{"compound": "O vacancy with added S near the interface of SiO2 on the polar faces of 4H-SiC", "system": "0.9 Å into the a-SiO2 from interface 1, (0001) Si face of 4H-SiC in contact with SiO2", "method": "r²SCAN", "remark": "one site in one model; not checked against measurements", "passivation reaction energy (negative if exothermic) exchanging atoms with orthorhombic S8 (Fermi level at mid-gap of 4H-SiC) [eV]": -0.62, "passivation reaction energy (negative if exothermic) from H2S, releasing H2 (Fermi level at mid-gap of 4H-SiC) [eV]": -0.34}